r²SCAN gives MgGe(BO3)2 [R-3] a V/N of 8.7 Å^3/atom.
r²SCAN gives MnPd8Cu2 [C2/m] a V/N of 14.3 Å^3/atom.
r²SCAN predicts that Ga₃Ta₅ [I4/mcm, #140] has a V/N of 16.6 Å^3/atom.
r²SCAN gives Hf4PtAg [P4/mmm] a V/N of 19.9 Å^3/atom.
r2SCAN+rVV10 gives C9H15N3O [P-1] a V/N of 8.0 Å^3/atom.
r²SCAN gives RuZn₂Zr [Pmmn, #59] a V/N of 15.6 Å^3/atom.
r2SCAN+rVV10 gives BiInMg₃ [P1̄, #2] a V/N of 24.1 Å^3/atom.
r²SCAN predicts that AlLa₂Rh₃ [R3̄m, #166] has a V/N of 19.2 Å^3/atom.